Hf2TaN2 (space group R3m) by HSE06 (remark: doubtful: it includes the strain energy of another functional's geometry) => heat of formation -1.17 eV per atom
tetragonal ScGeO (space group #129) by optB86b-vdW => heat of formation -2.09 eV per atom